ZB GaAs, defect pair of substitutional N on the As site and substitutional Se on the As site, charge +1, Cs symmetry, local vibrational mode: the 3rd highest of 3 | DFT-r2SCAN | fraction of the mode's kinetic energy localized on the defect's N atom 0.94 | displacement angle θ relative to ⟨111⟩ (defect N) 5 degrees
A-type La2O3, defect pair of substitutional N on the O site and substitutional Si on the La site, charge +3, at a 4-fold site of O, C1 symmetry, local vibrational mode: the 2nd highest of 5 | DFT-r2SCAN | fraction of the mode's kinetic energy localized on the defect's Si atom 0.47 | kinetic energy distribution (KED) fraction for the more strongly contributing of 2 O atoms located 1.63 Å from the defect Si 0.26 | kinetic energy distribution (KED) fraction for the more weakly contributing of 2 O atoms located 1.63 Å from the defect Si 0.26 | angle between the c axis and the displacement of the defect Si atom 88 degrees